Simulation summary

- HfWSi (P3m1): vdW-DF2 elastic Debye temperature 234.9 K
- ZnSnPAs (I212121), -2% biaxial strain in the (001) plane: PBE energy relative to the unstrained cell 6.077 meV/atom, mean in-plane stress, positive in tension -1.972 GPa
- YAlN2 (C2/m): PBEsol lowest optical phonon at the zone centre (negative if imaginary) 154.9 cm⁻¹, mean electronic relative permittivity 6.050, long-wavelength refractive index (mean over directions) 2.460
- B82 Ni2In, under 1.5 GPa: vdW-DF-cx (remark: doubtful: the average over energy may be far from the value at the Fermi level itself, and can even change the other way) density of states within about 0.2 eV of the Fermi level 0.687 states/eV per atom
- CdZnAsI (R3m): PBEsol+D3 shear modulus (Hill average) 12.43 GPa, Young's modulus (Hill average) 33.46 GPa, elastic constant C11 78.14 GPa, elastic constant C12 54.50 GPa, elastic constant C13 10.84 GPa, elastic constant C33 47.46 GPa
- germanium monosulfide (GeS), two-dimensional structure, uniaxial strain of -1.2% in the sheet plane, transverse to the shortest primitive vector: PBEsol electron affinity 3.31 eV
- BaHgF4 (No. 166): PBEsol lattice constant a 4.189 Å, lattice constant c 19.98 Å, density 6.790 g/cm³, mean distance to the nearest neighbour 2.446 Å, shortest distance from Hg to its first shell of neighbours 2.348 Å, longest distance from Hg to its first shell of neighbours 2.510 Å
- ZrSnS4 (No. 7): SevenNet-l3i5 (machine-learned potential) (remark: without LO-TO splitting) highest zone-center phonon 336 cm-1
- ZnHfO3 (No. 161): SevenNet-l3i5 (machine-learned potential) lowest optical phonon at the zone centre (negative if imaginary) 43.92 cm⁻¹
- Heusler MnRh2Sn (Fm-3m): MACE-MPA-0 (machine-learned potential) bulk modulus 184 GPa
- Bi2RuFeO6 (No. 12), under 1.5 GPa: LAK magnetic moment 0.60 μB/atom
- ZrWC (No. 46): PET-OMAD-S (machine-learned potential) formation energy 0.00 eV/atom